First-principles data

CaF2 (space group Fm-3m), Rh on Ca's site
functional: DFT (r2SCAN)
remark: the spin is unsure
number of unpaired electrons (q = +3): 0.0
number of unpaired electrons (q = +2): 1
number of unpaired electrons (q = +1): 0.0
number of unpaired electrons (q = 0): 3
number of unpaired electrons (q = -1): 2
number of unpaired electrons (q = -2): 1

α-cristobalite SiO2(101) with 4.9 single silanols per nm², reaction O-Sb(OEt)2* + H → O-Sb(OEt)(OCHMe)* + H2 (hydrogen abstraction by a radical; following O-H* + Sb(OEt)3 → O-Sb(OEt)2* + EtOH; the grafted Sb is bonded to one O of the surface), 1.63 nm² cell
functional: r2SCAN+rVV10
remark: not checked against measurements
Ea from the adsorbed state: 0.02 eV
transition-state energy relative to the separated reactants: -0.05 eV
activation energy of the reverse reaction starting from the adsorbed products: 0.51 eV
max(Ej − Ei) over all states i and later states j of the reaction path, including the desorbed state: 0.06 eV

diamond(001) (2×1), H-covered apart from the site, reaction H2O(g) → OH* + H* (dissociative adsorption) at the two atoms of one dimer (bare C and bare C), 1.01 nm² supercell
functional: transition-state theory on r2SCAN+rVV10
remark: this method missed its lab check on barriers
base-10 logarithm of the per-site rate (s⁻¹, per free site) of barrier crossing from the gas at 1 Torr and 700 °C: -0.8
base-10 logarithm of the per-site rate (s⁻¹, per free site) of barrier crossing from the gas at 1 Torr and 900 °C: -0.2
base-10 logarithm of the per-site rate (s⁻¹, per free site) of barrier crossing from the gas at 1 Torr and 1100 °C: 0.3
log10 of the rate constant in s⁻¹ from the adsorbed state at 700 °C: 6.3

As dangling bond (backed by one As, one Ga and one In) with added S near the interface of Al2O3 on As-terminated In0.5Ga0.5As(001), in the In0.5Ga0.5As, 0.9 Å away from interface 1 with Al2O3, top (001) face, arsenic termination
functional: DFT (r2SCAN)
remark: one site in one model; a lower electronic state wasn't relaxed; the site was built around H, so may be tight; a lower structure may be missing; the passivant also bonds to other atoms; includes a wider rearrangement of the stack; not checked against measurements
dissociation energy for release of a free S atom, defect charge q = +1 in both initial and final states: 3.72 eV

an extra Pb atom in organosilicate glass (SiCOH) with CH2 as a quarter of its bridges, charge +2, Fermi level at mid-gap, mean over cells' lowest sites
functional: DFT (r2SCAN)
remark: not checked against measurements; the glass is a bond-switching model
dissolution energy relative to bulk Pb: 3.51 eV
solution energy relative to a free Pb atom: 0.69 eV

Rh atom inserted into amorphous CaMgSi2O6, charge -1, Fermi level at the gap centre, ⟨lowest-energy site⟩ averaged over the simulation cells
functional: r2SCAN+rVV10 on r2SCAN geometries
remark: not checked against measurements; a learned potential made the glass
dissolution energy relative to bulk Rh: 3.43 eV
solution energy relative to a free Rh atom: -2.36 eV

Y/H co-substituted polar orthorhombic HfO2, Y at 3.12% of the cation sublattice and H at 1.56% of the anion sublattice, stress-free cell, one SQS of composition Hf31YO63H, uniform +P to -P reversal, polar ↔ spacer layers
functional: r2SCAN+rVV10
mean anion displacement relative to the cations: 0.564 Å
path-averaged dynamical charge of the anion: -1.93 e

initially bare Nb(110), after adsorbing 6.5 S per nm², 0.92 nm² cell
functional: r2SCAN+rVV10
no. of broken back bonds (whole cell): 0